Computed values

[TASK] In_Si defect near the interface between amorphous SiO₂ and the amorphous InGaZnO₄ beneath it, 2.1 Å from interface 2 in a-SiO₂, coordinated by 4 O (remark: one site in one model; a metastable level in HSE06; includes a wider rearrangement of the stack; involves a charge at which the stack's own anions bond to each other; not converged with the cell's size; the same calculation in HSE06 missed its lab check): thermodynamic charge-state transition energy (+1/0) measured from the valence band top of amorphous InGaZnO₄ = 0.30 eV